With r2SCAN, we obtain for trigonal W2MoTe4Se2 in P3m1 an electronic band gap at the r2SCAN level without SOC of 0.47 eV. With r2SCAN, we obtain for Sc3RhO in Cmcm a reflection dip wavelength λ_dip of 480 nm and a R at the reflectance dip of 34 %.